First-principles data

According to MS-B86bl, MgLa2FeO6 (C2/m) (P = 4 GPa) has a magnetic moment per atom of 0.20 μB per atom.

At the PBEsol level, LiNbRuSi (F-43m) shows a D_calc of 7.096 g/cc, a mean nearest-neighbour (NN) spacing of 2.592 Å, a unit-cell parameter a of 5.985 Å and a Nb-site bond length averaged over the 8 nearest neighbours of 2.592 Å.

According to LDA, FeMnS3 (P2_1/m) has a calculated bandgap energy of 0.00 eV.

According to PBEsol, MoWIr4Al2 (P4/mmm) (on the lattice of MoWIr4Ga2) has a density of states N(E) averaged over approximately E_F ± 0.2 eV of 0.328 states/eV per atom.

At the LDA level, Hf2Co3NiSi4 (P-4m2) shows a density of states N(E) averaged over approximately E_F ± 0.2 eV of 0.688 states/eV per atom, a shear modulus (VRH average) of 107.4 GPa, an E_Hill of 275.8 GPa, a C11 of 323.2 GPa, a C12 of 138.5 GPa and a C13 of 158.8 GPa.

At the r2SCAN level, Cs2CuAuCl6 (I4/mmm) shows an electron effective mass of 0.31 m_e.

At the r2SCAN level, Ni2Cu2Sn3 (Amm2) (remark: without LO-TO splitting) shows a maximum zone-center phonon frequency (no LO-TO splitting) of 225 1/cm.

At the mBEEF level, Ba6SiGeO2 (I-42m) (+3% uniaxial deformation along [110]) shows an atomic volume of 31.5 Å3/atom.

According to r2SCAN, Gd3SbO3 (C2/m) (P = 5 GPa) (remark: not the ground state) has a maximum atom-resolved spin moment of 6.911 μB.

At the PBEsol+DMFT level, Fe2Mn3Pt2Ni (Pmm2) shows a largest local d moment surviving at long times in the paramagnet of 3.720 μB and a largest instantaneous d-shell magnetic moment of 3.856 μB.

According to rVV10, TaSnS2Se2 (P-3m1) (remark: without LO-TO splitting) has a maximum zone-center phonon frequency (no LO-TO splitting) of 337 1/cm.

According to PBEsol, Cr4MoN3 (P6_3/mmc) has a ΔH_f of -0.38 eV/atom.